Simulation summary

At the r2SCAN-D4//ωB97X-D3(BJ) level, the gas-phase ion-pair formation e⁻ + AlMe2(vinyl) → AlMe(vinyl)⁺ + CH3⁻ + e⁻ (remark: not checked against measurements) shows a 0 K thermochemical limit for the reaction of 9.73 eV.
At the DD-RSH-CAM level, Sn on As's site in As2Se3 (space group C2/m) (on the 4i site with 6 Se neighbours at a mean 2.68 Å) (remark: this method missed its lab check) shows a trap level Et − Ev (+/−) of 0.77 eV and a trap depth Ec − Et (+/−) of 0.17 eV.
According to RPBE//rev-vdW-DF2, the dissociation of adsorbed AlH(CH3)2Br into adsorbed AlH(CH3)Br and CH3 on the Al-terminated Al3Ta(110) surface (remark: this method puts whole depositions too far uphill) has a reaction energy relative to isolated adsorbed species, without coadsorbate interactions of -0.24 eV.
At the r2SCAN+rVV10//rev-vdW-DF2 level, an adlayer of atomic I on Ru/Si-terminated CsCl-type RuSi(110) (0.97 nm² cell) (remark: not checked against measurements) shows a mean reaction energy per adsorbate for forming the adlayer from I2(g), at 1.0 nm⁻² of -1.74 eV, a mean reaction energy per adsorbate for forming the adlayer from I2(g), at 2.1 nm⁻² of -1.76 eV, a mean reaction energy per adsorbate for forming the adlayer from I2(g), at 3.1 nm⁻² of -1.77 eV, a mean reaction energy per adsorbate for forming the adlayer from I2(g), at 4.1 nm⁻² of -1.80 eV, a mean reaction energy per adsorbate for forming the adlayer from I2(g), at 5.1 nm⁻² of -1.60 eV and a mean reaction energy per adsorbate for forming the adlayer from I2(g), at 6.2 nm⁻² of -1.48 eV.
At the CCSD(T)//ωB97X-D3(BJ) level, the gas-phase ion-pair formation e⁻ + nBuOH → CH2CH2OH⁺ (rearranged) + C2H5⁻ + e⁻ (parent molecule: 1-butanol) (remark: not checked against measurements) shows a 0 K thermochemical limit for the reaction of 10.39 eV.
At the r2SCAN level, the recoil ejection of N from the surface of β-Si3N4(0001) with 6.0 F and 6.0 NH per nm² (PKA: N with 3 N–Si bonds to the surface, depth from topmost atom: 1.13 Å, direction: outward normal, cell: 1.50 nm², temperature: 0 K) (remark: not checked against measurements) shows an E_removal (neutral N to infinite separation, unrelaxed) of 11.65 eV.
At the r2SCAN level, tetragonal (P42/nmc) Hf0.5Zr0.5O2 with In on 12.5% of the cation sites and Nb on 12.5% of the cation sites (stress-free, one quasi-random Hf12Zr12In4Nb4O64 cell) (remark: not checked against measurements) shows a shortest pseudocubic lattice parameter of 5.076 Å, a length of the middle pseudocubic axis of 5.082 Å and a largest of the three pseudocubic cell lengths of 5.279 Å.
At the r2SCAN+rVV10 level, wurtzite GaN alloyed with Ca and Zr at 4.17% and 4.17% of the cation sites, respectively (zero stress, one Ga44Ca2Zr2N48 special quasirandom structure (SQS), single-domain) (remark: not checked against measurements) shows an elastic modulus C11 of 327 GPa, an elastic modulus C12 of 136 GPa, an elastic modulus C13 of 107 GPa, an elastic modulus C33 of 340 GPa and an elastic modulus C44 of 87 GPa.
At the PBE0-D3(BJ)//ωB97X-D3(BJ) level, the unimolecular decomposition of CHF2O(g) to HCOF(g) and F(g) (parent molecule: difluoromethoxy radical) (remark: not checked against measurements) shows an energy required to break the bond at T = 0 K of 1.25 eV.
At the scalar-relativistic Hartree-Fock level, an isolated neutral Cr–Mo atom pair (lowest-energy state found, separate α and β spatial orbitals) (remark: unlike r2SCAN's) shows a net number of unpaired electrons at 0.5 Å of 2.
At the r2SCAN+rVV10 level, the reaction Si-O + HF → Si-F + H-O of one molecule with one Si-O bond in organosilicate glass (SiCOH) with CH2 as a quarter of its bridges (modelled as Si32C16O48H32) (at one 1.62 Å bond picked for a low transition state, with the attacked Si bonded to 3 O and 1 C, and the leaving O to 2 Si at an angle of 127° to the bond) (remark: this method missed its lab check on reaction energies; the glass is a bond-switching model; the attacked bond doesn't fully break) shows an E(product) − E(empty glass) − E(free molecule) of 0.06 eV.
According to PBEsol, diffusion of the Cl_O-Vac_O complex in alpha-Al2O3 (space group #167) (path: the lowest for long-range travel, charge +3) (remark: a rival form or path lies close; the pair may not be bound; not checked against measurements) has a migration volume ΔVm = ∂Em/∂P of 4.4 Å3, a ∂Em/∂ε_biax in the (001) plane, tensile strain positive of -277 meV/%, a smallest signed change in migration barrier per unit tensile strain over all orientations, uniaxial stress along [100] of -106 meV/% and an upper limit over orientations of the slope of hopping barrier versus tensile strain, uniaxial loading along [100] of -88 meV/%.
According to HSE06 on r2SCAN geometries, a Zn atom (bonded to 4 O; 2.51 Å from the defect) at interstitial H (charge +1; as a hydroxyl; nearest metals Zn at 2.5 Å, In at 2.6 Å, Ga at 2.6 Å, Zn at 2.6 Å and Zn at 2.8 Å) in low-density a-InGaZnO4 model with ρ = 4.75 g·cm⁻³ (remark: such values missed their lab check; a learned potential made the glass; includes a lasting rearrangement of the glass) has a ⁶⁷Zn C_Q of -40.0 MHz.
At the r2SCAN level, amorphous In-W oxide (In:W = 5:1) (remark: a learned potential made the glass; not checked against measurements) shows a fraction of tungsten atoms in 4-fold coordination of 10 %, a fraction of tungsten atoms in 5-fold coordination of 38 % and a fraction of tungsten atoms in 6-fold coordination of 52 %.
At the r2SCAN+rVV10 level, a t-ZrO2 (100) slab in vacuum (P42/nmc, 8 cation layers) (orientation given for a 3.6 × 3.6 × 5.2 Å bulk cell, each surface carrying 3 adsorbed HCl per 37 Å²) (remark: not checked against measurements) shows a mean Bader charge on OH3 at the surface with no bonds to cations of 0.74 e.
At the scalar-relativistic Hartree-Fock level, an isolated neutral Kr–Xe atom pair (lowest-energy state found, with respect to the isolated atoms) (remark: the same calculation in r2SCAN missed its lab check on noble gases' repulsion below 80 eV) shows an energy relative to the separated atoms at R = 0.3 Å of 11302.4 eV, an energy relative to the separated atoms at R = 0.35 Å of 7737.9 eV, an energy relative to the separated atoms at R = 0.4 Å of 5342.2 eV, an energy relative to the separated atoms at R = 0.45 Å of 3799.9 eV, an energy relative to the separated atoms at R = 0.5 Å of 2800.8 eV and an energy relative to the separated atoms at R = 0.6 Å of 1637.3 eV.
At the ωB97M-V//ωB97X-D3(BJ) level, the I-loss channel forming AsH2⁻ in DEA to gaseous AsH2I (remark: not checked against measurements) shows a 0 K thermochemical limit for the reaction of 0.76 eV.
According to ωB97M-V/C-PCM//B3LYP-D4, the aqueous hydrolysis of the Si-N bond of Si(OH)3-N(SiH3)2 (Si3N4 cluster model) assisted by F⁻ (extra explicit H2O: 3, etchant: 1 mol/L, pathway: direct, no adduct) (remark: this method missed its lab check; ωB97M-V's Si-N barriers are far below those from measured etch rates) has an activation free energy at 25 °C (largest rise from the reactants or any earlier minimum) of 94.2 kJ/mol and a per-bond log10 TST rate (rate in s⁻¹) for 1 M etchant at T = 25 °C of -3.7.
At the rev-vdW-DF2 level, the band of the rock of CH3 bonded to N (mixed with the skeletal bend at N bonded to two C and two Ru; Hf-N stretch of N bonded to two C and Hf; the 4th highest in wavenumber of 4 such; 2 modes per cell) at the reacting site after the step Hf(NMe2)4 → Hf(NMe2)3* + NMe2* on bare Ru(0001) (1.0 nm² cell) (remark: such values missed their lab check in r2SCAN+rVV10; the product may have lower forms) shows an intensity-weighted band centre (harmonic) of 505 cm⁻¹.
At the binary-encounter-Bethe (BEB) theory on Hartree-Fock orbitals with an ωB97M-V threshold level, gaseous La(tBu)Cl2 (name: (tert-butyl)dichlorolanthanum) (remark: not checked against measurements; Hartree-Fock's electronic state may differ from DFT's) shows a peak electron-impact total ionization cross section (TICS) of 22.2 Å² and an electron energy at the ionization cross section maximum of 70 eV.
At the PBEsol with a finer k-mesh on r2SCAN+rVV10 geometries level, a shorted capacitor of polar (Pca21) Hf0.5Zr0.5O2 (001) on W(110) and under Mo(110) (8 cation planes thick, ordered alloy, bcc W and bcc Mo strained to fit the film, abrupt single-domain model, polarization counted from cubic fluorite, at the top electrode) (remark: the same calculation in r2SCAN+rVV10 missed its lab check; sensitive to the k-mesh; includes any change in the interface's bonding) shows a ferroelectric modulation of the electron barrier height (polarisation away from minus towards the electrode) of 0.24 eV.
At the PBE0-D3(BJ)//ωB97X-D3(BJ) level, the gas-phase ion-pair formation e⁻ + Zn(allyl)Cl → Zn(allyl)⁺ + Cl⁻ + e⁻ (remark: not checked against measurements) shows a 0 K thermochemical limit for the reaction of 7.90 eV.
At the HSE06 level, Au at an interstitial site in diamond-cubic Ge (remark: a lower state may be missing; the guest may have taken a host atom's site; this method missed its lab check) shows a lowest value of q among the stable charge states of -1 e.
According to r2SCAN+rVV10//rev-vdW-DF2, the reaction iPr-dad* → 2 CH3CH(CH3)NCH* on Al/Ni-terminated NiAl(110) (iPr-dad: 1,4-diisopropyl-1,4-diazabutadiene) (remark: the same calculation in rev-vdW-DF2 missed its lab check) has a transition-state energy relative to the adsorbed reactant of 0.71 eV and a transition-state energy relative to the gas-phase reactant of -1.72 eV.